First-principles data

At the r2SCAN level, Sc₆Mn₂Sn (space group No. 71) shows a net magnetic moment μ of 0.00 μB/atom.

According to r2SCAN, Sc₂Mg₃Fe₂ (space group No. 65) has a net magnetic moment μ of 0.00 μB/atom.

At the r²SCAN+rVV10 level, KZnPuS₃ (space group No. 63) shows a net magnetic moment μ of 0.83 μB/atom.

At the r2SCAN level, HgZnPdF₆ (space group No. 163) shows a net magnetic moment μ of 0.00 μB/atom.

According to r2SCAN, HfFeCoSi2 (space group I-4m2) has a net magnetic moment μ of 0.00 μB/atom.

According to r2SCAN, RbNaAgF₆ (space group No. 5) has a net magnetic moment μ of 0.11 μB/atom.

At the r²SCAN+rVV10 level, Cs₂PaCl₂F₄ (space group No. 12) shows a net magnetic moment μ of 0.11 μB/atom.

According to r2SCAN, Li₂IrCl₆ (space group No. 58) has a net magnetic moment μ of 0.11 μB/atom.

At the r2SCAN level, BaEuCu₂Te₂F₂ (space group No. 99) shows a net magnetic moment μ of 0.00 μB/atom.

According to r²SCAN+U, SnGeVO₆ (space group No. 102) has a net magnetic moment μ of 0.00 μB/atom.

At the r²SCAN+rVV10 level, K2Pu3S6 (space group C2/m) shows a net magnetic moment μ of 1.27 μB/atom.

At the r²SCAN+rVV10 level, NpIClF (space group No. 160) shows a net magnetic moment μ of 1.00 μB/atom.

At the r²SCAN+rVV10 level, Cs₄CuP₂ (space group No. 166) shows a net magnetic moment μ of 0.14 μB/atom.

According to r2SCAN, Sr₂La₃NpN₆ (space group No. 12) has a net magnetic moment μ of 0.00 μB/atom.

At the r²SCAN+U+rVV10 level, Mo₂OCl₈ (space group No. 12) shows a net magnetic moment μ of 0.18 μB/atom.

At the r2SCAN level, LaSc₅Zn₄ (space group No. 123) shows a net magnetic moment μ of 0.00 μB/atom.

According to r²SCAN+U, Ca₂MnWO₆ (space group No. 146) has a net magnetic moment μ of 0.00 μB/atom.

At the r2SCAN level, Gd₄NiO₄Se₄ (space group No. 12) shows a net magnetic moment μ of 0.00 μB/atom.

At the r2SCAN level, Sc₂AgC (space group No. 166) shows a net magnetic moment μ of 0.25 μB/atom.

According to r2SCAN, Ag₆SeF₅ (space group No. 12) has a net magnetic moment μ of 0.00 μB/atom.

At the r2SCAN level, ScNb2Pd9 (space group P4/mmm) shows a net magnetic moment μ of 0.10 μB/atom.

According to r2SCAN, Y₃Fe₂Ni₄ (space group No. 12) has a net magnetic moment μ of 0.00 μB/atom.

According to r2SCAN, MgCo₆As₂P₂ (space group No. 38) has a net magnetic moment μ of 0.22 μB/atom.

According to r²SCAN+rVV10, Na₂PuGeSe₄ (space group No. 10) has a net magnetic moment μ of 0.00 μB/atom.

According to r2SCAN, Ba₂SrSbO₆ (space group No. 225) has a net magnetic moment μ of 0.10 μB/atom.

According to r²SCAN+U, CuCr₃(PO₄)₄ (space group No. 6) has a net magnetic moment μ of 0.38 μB/atom.

At the r2SCAN level, Mn₂PdZn₉ (space group No. 12) shows a net magnetic moment μ of 0.00 μB/atom.

At the r2SCAN level, Y₆PtO₁₂ (space group No. 148) shows a net magnetic moment μ of 0.11 μB/atom.

According to r2SCAN, Pa8TiS17 (space group C2/m) has a net magnetic moment μ of 0.38 μB/atom.

According to r2SCAN, NaNb3Cl8 (space group R-3m) has a net magnetic moment μ of 0.00 μB/atom.

According to r²SCAN+U, BaSrLaWO₆ (space group No. 2) has a net magnetic moment μ of 0.10 μB/atom.

At the r²SCAN+U level, CuCo₂(PO₄)₂ (space group No. 2) shows a net magnetic moment μ of 0.00 μB/atom.